Simulation summary

Q: What does rSCAN give for LiSbF2Br2 (space group No. 31) (remark: doubtful: it includes the strain energy of another functional's geometry)?
A: The ΔEf is -1.85 eV/atom.

Task: estimate the SevenNet-0+D3(BJ) (machine-learned potential) result for chalcopyrite CdGeAs2 (space group No. 122).
Answer: ΔEf -0.05 eV/atom
In the lab, it shows a formation enthalpy of -64.8 kJ/mol.